Simulation summary

At the Boltzmann equation in PET-MAD (on a structure that the potential relaxed and DFT didn't) level, tetragonal Li₂CaGeO₄ [I4̄2m, tetragonal] (temperature: 300) shows a Λ at κ_cum/κ_L = 0.5 (MLP-based phonon BTE, 300 K) of 23.7 nm.
According to Boltzmann equation in PET-MAD (on a structure that the potential relaxed and DFT didn't), orthorhombic BaPtS₂ [Cmcm, orthorhombic] (temperature: 300) has a Λ at κ_cum/κ_L = 0.5 (MLP-based phonon BTE, 300 K) of 7.3 nm.
According to Boltzmann equation in PET-MAD (on a structure that the potential relaxed and DFT didn't), matlockite-type LaOCl (temperature: 300) has a Λ at κ_cum/κ_L = 0.5 (MLP-based phonon BTE, 300 K) of 15.9 nm.
According to Boltzmann equation in PET-MAD (on a structure that the potential relaxed and DFT didn't), orthorhombic LuScS₃ [Pmmn, orthorhombic] (temperature: 300) has a Λ at κ_cum/κ_L = 0.5 (MLP-based phonon BTE, 300 K) of 36.9 nm.
At the Boltzmann equation in PET-MAD (on a structure that the potential relaxed and DFT didn't) level, orthorhombic Na₃AlP₂ [Ibam, orthorhombic] (temperature: 300) shows a Λ at κ_cum/κ_L = 0.5 (MLP-based phonon BTE, 300 K) of 3.3 nm.
At the Boltzmann equation in PET-OMat (on a structure that the potential relaxed and DFT didn't) level, YVO4 [I41/amd] (temperature: 300) shows a Λ at κ_cum/κ_L = 0.5 (MLP-based phonon BTE, 300 K) of 17.4 nm.
At the Boltzmann equation in PET-MAD (on a structure that the potential relaxed and DFT didn't) level, rhombohedral Na₂ScInO₄ [R3̄m, rhombohedral] (temperature: 300) shows a Λ at κ_cum/κ_L = 0.5 (MLP-based phonon BTE, 300 K) of 15.4 nm.
At the Boltzmann equation in PET-MAD (on a structure that the potential relaxed and DFT didn't) level, trigonal SrZn₂N₂ [P3̄m1, trigonal] (temperature: 300, grain: 50) shows a Λ at κ_cum/κ_L = 0.5 (MLP-based phonon BTE, 300 K) of 27.1 nm and a mean phonon thermal conductivity κ_ph at 300 K and 50 nm grain size from the Boltzmann transport equation with a machine-learned interatomic potential of 5.4 W/m·K.
According to Boltzmann equation in PET-OMAD (on a structure that the potential relaxed and DFT didn't), orthorhombic CaCl₂ [Pnnm, orthorhombic] (temperature: 300) has a Λ at κ_cum/κ_L = 0.5 (MLP-based phonon BTE, 300 K) of 2.7 nm.
At the Boltzmann equation in PET-OMat (on a structure that the potential relaxed and DFT didn't) level, rhombohedral BaGeB₂O₆ [R3̄, rhombohedral] (temperature: 300) shows a Λ at κ_cum/κ_L = 0.5 (MLP-based phonon BTE, 300 K) of 22.2 nm.
According to Boltzmann equation in PET-MAD (on a structure that the potential relaxed and DFT didn't), orthorhombic Na₃CuO₂ [Ibam, orthorhombic] (temperature: 300) has a Λ at κ_cum/κ_L = 0.5 (MLP-based phonon BTE, 300 K) of 14.4 nm.
At the Boltzmann equation in PET-MAD (on a structure that the potential relaxed and DFT didn't) level, monoclinic ordered K₀.₅Na₀.₅RhO₂ [P2/m, monoclinic] (temperature: 300) shows a Λ at κ_cum/κ_L = 0.5 (MLP-based phonon BTE, 300 K) of 29.5 nm.